Computed values

[one-shot HSE06 on r2SCAN+rVV10 orbitals and geometries] free-standing (111) slab of polar orthorhombic (Pca21) Hf0.5Zr0.5O2 with 3 cation layers, 4 H2O adsorbed for every 45 Å² of each face, alternately stacked Hf and Zr planes, polar direction parallel to c (remark: not checked against measurements; some molecules are loosely bound and turn easily; sensitive to the arrangement of H; the k-mesh can miss a band edge): bulk-based EA of the positively polarized surface = 0.49 eV, electron affinity E_vac − EC (bulk EC, surface with negative bound polarization charge) = 2.87 eV
[one-shot HSE06 on r2SCAN+rVV10 orbitals and geometries] substrate-free HfO2 film 8 cation layers thick, cut parallel to the (112) plane of the tetragonal P42/nmc crystal, 1 O removed from each face of the 36 Å² slab cell with 2 Cl added for each one, indexed using cell edges of 3.6, 3.6 and 5.2 Å (remark: not checked against measurements; it may have no barrier to the lower form; only metastable; the k-mesh can miss a band edge): E_vac − E_CBM(bulk) averaged over both faces = 3.92 eV
[one-shot HSE06 on r2SCAN+rVV10 orbitals and geometries] a free-standing (011) film of 8 cation layers cut from polar orthorhombic (Pca21) ZrO2, polar axis c, at +3% biaxial strain, with 1 × (OH⁻ added on the positive face and H⁺ added on the negative face) per 40 Å² cell (remark: not checked against measurements; sensitive to the arrangement of H; the k-mesh can miss a band edge): bulk-based EA of the positively polarized surface = 2.56 eV, electron affinity E_vac − EC (bulk EC, surface with negative bound polarization charge) = 0.88 eV